Computed values

Formula  Space group  System  experiment  Method  Result
titanium vanadium niobium oxide (TiV2NbO8)  Pm, #6  uniaxially strained by -3% along [001]  -  GGA-PBEsol  volume 16.3 Å³ per atom
lanthanum lutetium aluminum oxide (LaLuAl2O6)  I-42m, #121  uniaxially strained by +1% along [110]  -  GGA-PBE  mean transverse strain -0.257 %
strontium hafnium ruthenium oxide (Sr2HfRuO6)  I4/m, #87  -1% biaxial strain parallel to (100)  -  GGA-PBE  density of states within about 0.2 eV of the Fermi level 0.277 states/eV per atom; spin polarisation near the Fermi level -98.30 %; largest spin moment on one atom 1.399 μB; energy relative to the unstrained cell 2.723 meV/atom; mean in-plane stress, positive in tension -3.213 GPa
tungsten zirconium sulfide (W2ZrS6)  P3m1, #156  -  -  PBE+D3(BJ)  formation energy -1.04 eV per atom
tin nitride (Sn3N4)  I-43d, #220  under an applied pressure of 15 GPa  Sn3N4 (γ, spinel, Fd-3m) at ambient pressure: band gap = 1.55 eV  rSCAN  calculated smallest direct gap 1.410 eV
TiSiC2  P6_3mc, #186  -  -  GGA-PBEsol  lattice constant a 3.221 Å; lattice constant c 10.29 Å; density 3.591 g/cm³; mean distance to the nearest neighbour 1.913 Å
MgS  Fm-3m  on the lattice of MgSe  -  GW (G0W0@PBE)  calculated band gap 3.76 eV
strontium cadmium arsenide (SrCd2As2)  P-3m1, #164  -  -  SevenNet-0 (machine-learned potential)  volume 26.7 Å³ per atom
half-Heusler DyPtBi  -  -  -  r²SCAN  magnetic moment 1.63 μB per atom
scandium indium aluminum nitride (ScInAlN3)  Imm2, #44  uniaxially strained by +2.4% along [001]  -  GGA-PBEsol  electron effective mass 0.52 electron masses
diamond cubic Si  Fd-3m, #227  -  -  spline MEAM (force field)  energy relative to the lonsdaleite structure 5.17 meV/atom
intermetallic Ti6AgAu  I4/mmm, #139  -  -  r²SCAN  density of states within about 0.4 eV of the Fermi level 1.249 states/eV per atom; spin polarisation near the Fermi level 11.64 %; largest spin moment on one atom 0.620 μB